DFT results

Q: What does GGA-PBE give for L12 Fe3Ga in Pm-3m?
A: The magnetic moment is 1.77 μB/atom.

Q: What does revTPSS give for Sn3Ge8C in Pm?
A: The formation energy is 0.22 eV/atom.

Q: What does CHGNet 0.3.0 (machine-learned potential) give for BiLaO3 in R3c (at 5 GPa)?
A: The shear modulus (Hill average) is 22.37 GPa, the Young's modulus (Hill average) is 60.82 GPa, the elastic constant C11 is 171.7 GPa, the elastic constant C12 is 116.6 GPa, the elastic constant C13 is 54.20 GPa and the elastic constant C33 is 50.69 GPa.

Task: estimate the GGA-PBEsol result for magnesium cadmium zinc sulfide (MgCdZn2S4) in Amm2 (+3.6% (010) biaxial strain).
Answer: electron effective mass 0.16 m_e